{"formula": "W", "sg": "Im-3m", "case": "ordered alloy with Ca on 1 of 16 W sites, neutral W15Ca cell of symmetry Pm-3m, in tension along [100], other stresses relaxed", "xc": "r2SCAN", "separation of the neighboring tungsten atoms pulled apart most under tensile loading to 12.5% strain [Å]": 3.729, "separation of the neighboring tungsten atoms pulled apart most under tensile loading to 15% strain [Å]": 3.852, "separation of the neighboring tungsten atoms pulled apart most under tensile loading to 17.5% strain [Å]": 3.978}
{"formula": "W5Si3", "sg": "I4/mcm", "case": "W5Si3-type structure, in tension along [001], other stresses relaxed", "xc": "r2SCAN", "remark": "past the first instability in r2SCAN", "separation of the neighboring tungsten atoms pulled apart most under tensile loading to 7.5% strain [Å]": 2.654, "separation of the neighboring tungsten atoms pulled apart most under tensile loading to 10% strain [Å]": 2.716, "separation of the neighboring tungsten atoms pulled apart most under tensile loading to 12.5% strain [Å]": 2.777, "separation of the neighboring tungsten atoms pulled apart most under tensile loading to 15% strain [Å]": 2.839, "separation of the neighboring tungsten atoms pulled apart most under tensile loading to 17.5% strain [Å]": 2.901, "separation of the neighboring tungsten atoms pulled apart most under tensile loading to 20% strain [Å]": 2.962}